Computed values

Sn3Ge5 [#8], +3% (001) biaxial strain; optB88-vdW; mean atomic volume 30 Å3/atom